Calculations on an O atom (bonded to 3 In and 1 Ga; 3.80 Å from the defect) at interstitial H (charge +1; as a hydroxyl; nearest metals Zn at 2.4 Å, Ga at 2.5 Å, Ga at 2.5 Å, In at 2.6 Å and In at 3.0 Å) in low-density non-crystalline InGaZnO<sub>4</sub> (mass density 5.53 g/cm³) with r2SCAN (remark: such values missed their lab check; a learned potential made the glass) yield an oxygen-17 quadrupolar coupling C_Q of 2.75 MHz and an electric-field-gradient (EFG) asymmetry η of 0.77.

Calculations on an O atom (bonded to 4 Zn; 3.43 Å from the defect) at interstitial H (charge -1; as H on metal; nearest metals Zn at 1.6 Å, Zn at 1.7 Å, Zn at 2.7 Å, Zn at 2.8 Å and In at 2.8 Å) in amorphous indium zinc oxide with an atomic In:Zn ratio of 1:5 with LAK on r2SCAN geometries (remark: such values missed their lab check; a learned potential made the glass; usually not the lowest form at this charge) yield an oxygen-17 quadrupolar coupling C_Q of 1.98 MHz.

Calculations on an O atom (bonded to 2 In and 2 Zn; 3.88 Å from the defect) at interstitial H (charge +1; as a hydroxyl; nearest metals Ga at 2.4 Å, Zn at 2.4 Å, Zn at 2.6 Å, Ga at 3.2 Å and Zn at 3.4 Å) in amorphous In-Ga-Zn oxide (In:Ga:Zn = 1:3:6) with HSE06 on r2SCAN geometries (remark: such values missed their lab check; a learned potential made the glass) yield an oxygen-17 quadrupolar coupling C_Q of -2.59 MHz.

With r2SCAN, we obtain for an O atom (bonded to 2 In and 1 Ga at 1.84 to 2.18 Å) in amorphous In-Ga-Zn oxide (In:Ga:Zn = 3:2:1) (defect-free, quenched sample 2) (remark: such values missed their lab check; a learned potential made the glass) an oxygen-17 quadrupolar coupling C_Q of 6.45 MHz and an electric-field-gradient (EFG) asymmetry η of 0.41.

Calculations on an O atom (bonded to 2 In and 1 Ga; 2.93 Å from the defect) at interstitial H (charge +1; as a hydroxyl; nearest metals In at 2.6 Å, In at 2.6 Å, In at 3.0 Å, Ga at 3.2 Å and In at 3.8 Å) in amorphous mixed oxide of indium, gallium and zinc in the atomic proportions 3:1:1 with LAK on r2SCAN geometries (remark: such values missed their lab check; a learned potential made the glass) yield an oxygen-17 quadrupolar coupling C_Q of 5.43 MHz.

Calculations on an O atom (bonded to 2 In and 2 Zn; 3.40 Å from the defect) at an O vacancy (charge +2; the missing O was bonded to 2 In, 1 Ga and 1 Zn; nearest metals In at 2.3 Å, In at 2.3 Å, Zn at 2.5 Å, Ga at 2.9 Å and In at 3.3 Å) in amorphous mixed oxide of indium, gallium and zinc in the atomic proportions 5:1:3 with HSE06 on r2SCAN geometries (remark: such values missed their lab check; a learned potential made the glass; the structure isn't a minimum in HSE06; includes a lasting rearrangement of the glass) yield an oxygen-17 quadrupolar coupling C_Q of 3.60 MHz.

Calculations on an O atom (bonded to 2 In and 1 Ga; 2.54 Å from the defect) at interstitial H (charge -1; as H on metal; nearest metals Ga at 1.7 Å, In at 1.9 Å, In at 3.0 Å, Ga at 3.0 Å and In at 3.2 Å) in amorphous mixed oxide of indium, gallium and zinc in the atomic proportions 2:1:2 with r2SCAN (remark: such values missed their lab check; a learned potential made the glass; usually not the lowest form at this charge) yield an oxygen-17 quadrupolar coupling C_Q of 3.75 MHz and an electric-field-gradient (EFG) asymmetry η of 0.66.

With HSE06 on r2SCAN geometries, we obtain for an O atom (bonded to 4 In; 3.00 Å from the defect) at interstitial H (charge -1; as a hydroxyl; nearest metals In at 2.5 Å, Zn at 2.6 Å, In at 2.7 Å, In at 2.7 Å and In at 3.0 Å) in amorphous In-Ga-Zn oxide (In:Ga:Zn = 4:1:1) (remark: such values missed their lab check; a learned potential made the glass; it may ionize in a larger cell; metals trap two of the electrons, and in HSE06 such forms are almost never as stable as charge +1) an oxygen-17 quadrupolar coupling C_Q of 3.14 MHz.